Simulation summary

amorphous Ga-Zn-O with Ga:Zn = 2:1, O atom (neighbours Ga at 1.85 Å (which has 4 O), Ga at 1.87 Å (4 O), Ga at 1.97 Å (5 O)) (the higher in binding energy of 2 such), pristine, quenched model 3, 1 eV broadening, energies calibrated against the measured ZnO peak
functional: r2SCAN with a full core hole
remark: such values missed their lab check; a learned potential made the glass
O K-edge absorption onset at a cross section of 0.25 Mb: 533.12 eV
spectral centroid E<sub>c</sub> of the oxygen K-edge absorption in the range 528 to 548 eV: 538.58 eV
O K-edge XANES peak energy (peak 1 of 2): 535.3 eV
O K-edge XAS peak position (peak 2 of 2): 538.5 eV

amorphous In-Zn oxide (In:Zn = 5:1), O atom (of a hydroxyl; neighbours In at 2.23 Å (which has 6 O), In at 2.26 Å (5 O), In at 2.28 Å (5 O); H at 0.984 Å; 0.98 Å from the defect) at interstitial H (charge +1; as a hydroxyl; nearest metals In at 2.4 Å, In at 2.6 Å, Zn at 2.8 Å, In at 2.8 Å and In at 2.8 Å), 1 eV broadening, energy scale calibrated to ZnO's measured peak
functional: LAK with a full core hole on r2SCAN geometries
remark: such values missed their lab check; a learned potential made the glass
O K-edge absorption onset at a cross section of 0.25 Mb: 533.58 eV
spectral centroid E<sub>c</sub> of the oxygen K-edge absorption in the range 528 to 548 eV: 539.23 eV
O K-edge XANES peak energy (peak 1 of 2): 536.2 eV
O K-edge XAS peak position (peak 2 of 2): 540.5 eV

amorphous InGaZnO<sub>4</sub> generated with a cooling rate of 3 K/ps, O atom (neighbours Ga at 1.90 Å (which has 4 O), In at 2.18 Å (5 O), In at 2.27 Å (6 O), In at 2.27 Å (5 O)), pristine, quenched model 3, 1 eV broadening, energies calibrated against the measured ZnO peak
functional: r2SCAN with half a core hole
remark: such values missed their lab check; a learned potential made the glass
O K-edge absorption onset at a cross section of 0.25 Mb: 532.11 eV
spectral centroid E<sub>c</sub> of the oxygen K-edge absorption in the range 528 to 548 eV: 538.69 eV
O K-edge XANES peak energy (peak 1 of 3): 534.6 eV
O K-edge XAS peak position (peak 2 of 3): 538.6 eV
E<sub>peak</sub> (O K-edge absorption, peak 3 of 3): 547.3 eV

amorphous Ga-Zn-O with Ga:Zn = 1:5, O atom (neighbours Ga at 1.78 Å (which has 4 O), Ga at 1.83 Å (4 O), Zn at 2.00 Å (4 O)), pristine, quenched model 1, 1 eV broadening, energies calibrated against the measured ZnO peak
functional: r2SCAN with half a core hole
remark: such values missed their lab check; a learned potential made the glass
O K-edge absorption onset at a cross section of 0.25 Mb: 532.53 eV
spectral centroid E<sub>c</sub> of the oxygen K-edge absorption in the range 528 to 548 eV: 539.40 eV
O K-edge XANES peak energy (peak 1 of 3): 537.4 eV
O K-edge XAS peak position (peak 2 of 3): 540.9 eV
E<sub>peak</sub> (O K-edge absorption, peak 3 of 3): 547.3 eV